Calculated properties

ZnGa$_{2}$Sn$_{2}$ (space group P4/mbm, #127) / r2SCAN / mean Zn Bader volume: 17.7 Å³ / mean Ga Bader volume: 19.4 Å³ / mean Sn Bader volume: 28.2 Å³
FrLiPbS$_{2}$ (space group C2/m, #12) / r2SCAN+rVV10 / mean Bader charge on francium atoms: 0.80 e / mean Bader charge on lithium atoms: 0.88 e / mean Bader charge on lead atoms: 0.86 e / mean Bader charge on sulfur atoms: -1.27 e
C14H18CoN12O8 (space group P-1) / r2SCAN+rVV10 / electron DOS effective mass: 9.1 m_0 / conduction-band effective DOS at 300 K: 6.9e+20 cm⁻³ / splitting between the lowest CB and the next like-spin CB: 0.05 eV / energy offset to the CBM of the other spin channel: 0.05 eV / valence band DOS mass: 15 m_0 / valence band effective density of states N$_{v}$ at 300 K: 1.5e+21 cm⁻³
C$_{10}$H$_{16}$N$_{2}$S$_{2}$ (space group C2/c, #15) / r2SCAN+rVV10 / electron occupation of the 2p subshell per carbon atom: 2.8 / centroid of the occupied C 2p PDOS (E$_{VBM}$ = 0): -5.42 eV / electron occupation of the 1s subshell per hydrogen atom: 0.7 / centroid of the occupied H 1s PDOS (E$_{VBM}$ = 0): -5.50 eV / electron occupation of the 2p subshell per nitrogen atom: 3.0 / centroid of the occupied N 2p PDOS (E$_{VBM}$ = 0): -5.49 eV